PBEsol+DMFT predicts that BiInMnHf<sub>6</sub> [P-6] has a maximum long-time d-shell magnetic moment in the paramagnetic phase of 0.417 Bohr magnetons, a largest instantaneous d-shell magnetic moment of 2.018 Bohr magnetons and a mass enhancement m*/m of 1.094.

PBEsol+DMFT gives MoSi [Pnma] a maximum long-time d-shell magnetic moment in the paramagnetic phase of 0.022 Bohr magnetons, a largest instantaneous d-shell magnetic moment of 1.757 Bohr magnetons and a mass enhancement m*/m of 1.120.

PBEsol+DMFT predicts that GaTi<sub>2</sub>Sc<sub>2</sub>Ge [P4/nmm] ((2,2) superlattice) has a maximum long-time d-shell magnetic moment in the paramagnetic phase of 0.331 Bohr magnetons, a largest instantaneous d-shell magnetic moment of 1.674 Bohr magnetons and a mass enhancement m*/m of 1.247.

PBEsol+DMFT predicts that Ba2CuO3 [Immm] has a maximum long-time d-shell magnetic moment in the paramagnetic phase of 0.050 Bohr magnetons, a largest instantaneous d-shell magnetic moment of 0.689 Bohr magnetons and a mass enhancement m*/m of 1.198.